Simulation summary

Compound  Symmetry  Method  Result
InZr4N3  P63/mmc  DFT-r2SCAN  partial DOS of In 5s states at EF per eV and In atom 0.022; partial DOS of In 5p states at EF per eV and In atom 0.098; partial DOS of Zr 4d states at EF per eV and Zr atom 0.42; partial DOS of N 2p states at EF per eV and N atom 0.053
Y2AuSi2  P4/mbm, no. 127  DFT-r2SCAN  partial DOS of Y 4d states at EF per eV and Y atom 0.71; partial DOS of Au 5d states at EF per eV and Au atom 0.13; partial DOS of Si 3p states at EF per eV and Si atom 0.20
Sc3Pt2In3  P-62m, no. 189  DFT-r2SCAN  partial DOS of Sc 3d states at EF per eV and Sc atom 0.75; partial DOS of Pt 5d states at EF per eV and Pt atom 0.14; partial DOS of In 5s states at EF per eV and In atom 0.035; partial DOS of In 5p states at EF per eV and In atom 0.42
Ca2Cu2Ag  P4/mbm, no. 127  DFT-r2SCAN  partial DOS of Ca 3d states at EF per eV and Ca atom 0.38; partial DOS of Cu 3d states at EF per eV and Cu atom 0.053; partial DOS of Ag 4d states at EF per eV and Ag atom 0.036
Y4C2Se  R-3m  r2SCAN+rVV10  partial DOS of Y 4d states at EF per eV and Y atom 0.50; partial DOS of C 2p states at EF per eV and C atom 0.079; partial DOS of Se 4p states at EF per eV and Se atom 0.034
MnAu6Zn5  P2/m, no. 10  DFT-r2SCAN  partial DOS of Mn 3d states at EF per eV and Mn atom 0.39; partial DOS of Au 5d states at EF per eV and Au atom 0.060; partial DOS of Zn 3d states at EF per eV and Zn atom 0.005
Y2Ni4Ga3Sn  P-4m2  DFT-r2SCAN  partial DOS of Y 4d states at EF per eV and Y atom 0.69; partial DOS of Ni 3d states at EF per eV and Ni atom 0.61; partial DOS of Ga 4s states at EF per eV and Ga atom 0.042; partial DOS of Ga 4p states at EF per eV and Ga atom 0.43; partial DOS of Sn 5s states at EF per eV and Sn atom 0.019; partial DOS of Sn 5p states at EF per eV and Sn atom 0.33
Mg7In2Al2  C2/m, no. 12  DFT-r2SCAN  partial DOS of In 5s states at EF per eV and In atom 0.13; partial DOS of In 5p states at EF per eV and In atom 0.31; partial DOS of Al 3p states at EF per eV and Al atom 0.44